Calculated properties

## regular silicon–oxygen bond near the interface of SiO2 on the polar faces of 4H-SiC (model 3), 0.2 Å into the amorphous SiO2 from interface 1, the Si face, (0001), of 4H-SiC against SiO2, total charge 0, reaction: Si-O + H2O → Si-OH + H-O
r²SCAN results
remark: one path at one site in one model; a route with other bond changes is lower; HSE06 and r2SCAN have different tops; not checked against measurements
Ea (forward): 1.89 eV
Ea,rev: 2.09 eV

## regular O atom near the interface of GeO2 on Ge(001), 0.8 Å into the Ge from interface 2, total charge +1, reaction: H in a bond of the channel → H on the interface's O
r²SCAN results
remark: one path at one site in one model; not checked against measurements
Ea (forward): 1.15 eV
Ea,rev: 2.14 eV
reaction energy, ΔE: -0.99 eV